Calculated properties

4H-CSi, O–B complex (O<sub>i</sub>–B<sub>Si</sub>), in its lowest form at each charge / r2SCAN (remark: not checked against measurements) / relaxation volume of the defect with charge 0: 5.7 Å^3 / rate of change of formation energy with (001) in-plane biaxial tensile strain at charge 0: -140 meV/% / minimum ∂E<sub>form</sub>/∂ε over orientations, uniaxial tension along [100] with lateral relaxation, charge state 0: -124 meV/% / highest slope of formation energy vs. tensile strain among defect orientations, uniaxial stress along [100], charge 0: 80 meV/%
wurtzite AlN in P63mc, Mg on Al's site next to Si on Al's site, in its lowest form at each charge / HSE06 (remark: not checked against measurements) / relaxation volume of the defect with charge 0: 1.0 Å^3 / rate of change of formation energy with (001) in-plane biaxial tensile strain at charge 0: -34 meV/% / minimum ∂E<sub>form</sub>/∂ε over orientations, uniaxial tension along [100] with lateral relaxation, charge state 0: -22 meV/% / highest slope of formation energy vs. tensile strain among defect orientations, uniaxial stress along [100], charge 0: -7 meV/%
ferroelectric orthorhombic HfO<sub>2</sub>, Mg–C complex (MgHf–CO), in its lowest form at each charge / HSE06 (remark: an unsure charge correction; not checked against measurements) / relaxation volume for q = +4, E<sub>F</sub> at the VBM: 7.0 Å^3 / defect relaxation volume in charge state +4 at E<sub>F</sub> = E<sub>CBM</sub>: 12.6 Å^3
GaN, F–Mg complex (F<sub>i</sub>–Mg<sub>Ga</sub>), in its lowest form at each charge / DD-r2SCAN (remark: not checked against measurements) / relaxation volume for q = -1, E<sub>F</sub> at the VBM: 12.1 Å^3 / defect relaxation volume in charge state -1 at E<sub>F</sub> = E<sub>CBM</sub>: 6.1 Å^3 / gradient of formation energy against tensile biaxial strain, (001) plane, charge -1, p-type limit (E<sub>F</sub> at VBM): -181 meV/% / strain derivative of the defect formation energy for uniaxial stress along [100] (tensile strain positive), charge state -1, E<sub>F</sub> at the VBM, minimum over defect orientations: -74 meV/% / strain coefficient of the formation energy (tension positive) for uniaxial loading along [100] with free lateral relaxation, most positive over orientations, charge -1, Fermi level at E<sub>V</sub>: -54 meV/%
Si, Cu interstitial (Cu<sub>i</sub>), in its lowest form at each charge / HSE06 / relaxation volume for q = +1, E<sub>F</sub> at the VBM: 6.3 Å^3 / defect relaxation volume in charge state +1 at E<sub>F</sub> = E<sub>CBM</sub>: 3.4 Å^3 / gradient of formation energy against tensile biaxial strain, (001) plane, charge +1, p-type limit (E<sub>F</sub> at VBM): -48 meV/% / first derivative of the defect formation energy with respect to tensile strain, [110] uniaxial stress, q = +1, Fermi level pinned at the top of the valence band: -23 meV/%
α-Al2O3 in R-3c, interstitial Cu, in the lowest form on its migration path / PBEsol (remark: not checked against measurements) / relaxation volume for q = +1, E<sub>F</sub> at the VBM: 10.8 Å^3 / defect relaxation volume in charge state +1 at E<sub>F</sub> = E<sub>CBM</sub>: 19.0 Å^3